Simulation summary

## fluorite-type CoSi2
LDA results
density of states within about 0.2 eV of the Fermi level: 0.334 states/eV per atom
mean Fermi velocity: 7.678 10⁵ m/s